Calculated properties

In2Ga2AlP4As (Cm) / B3LYP (remark: doubtful: it includes the strain energy of another functional's geometry) / ΔH_mix relative to Ga4AlP4As (Cm) and In4AlP4As (Cm): 17.04 meV atom⁻¹